Computed values

compound, space group, system, method, computed energy gap [eV], observed
ZrCrAu8, P4/m, -, DFT-LDA, 0.00, -
Ca4LaB3O10, "Cm, no. 8", at 7.5 GPa, evGW0@r2SCAN, 7.28, -
FeRu3Ga12, "Amm2, no. 38", "+3.6% biaxial strain in the (001) plane, other dimensions held", evGW0@r2SCAN, 0.41, -
Ti5Te, "Cmmm, no. 65", at 8 GPa, GGA-PBEsol, 0.00, -
ordered AlP0.6As0.2Sb0.2, "R3m, no. 160", -, HSE, 0.69, -
TeO2, "P4_2/mbc, no. 135", -, rVV10, 3.22, "TeO2 (α, P41212): optical gap 3.75 eV"
ordered Mg0.75Zn0.25Te, "P-43m, no. 215", "+4.5% biaxial strain in the (111) plane, other dimensions held", HISS, 2.63, -
BaSrAuGe, R3m, -, HISS, 0.00, -
SrCuAgGeS3Se, "P1, no. 1", at 8 GPa, BEEF-vdW, 0.65, -
LaSc2H3At6, Cm, on the lattice of LaSc2F3At6, rVV10, 1.88, -
PdSi, P4/nmm, -, HSE, 0.00, "PdSi (B31, Pnma): band gap 0 eV (a metal, no gap)"
TlIO3, R3m, -, HSE, 3.80, -
Mg2RhAl3, R-3m, -, M06-SX, 0.00, -
KTlI2, "R3m, no. 160", -, r2SCAN+SOC, 2.96, -
LiRhSe2, "R3m, no. 160", -, HSEsol, 1.58, -
SnMo3Se2Te6, "P3m1, no. 156", -, HSE, 0.00, -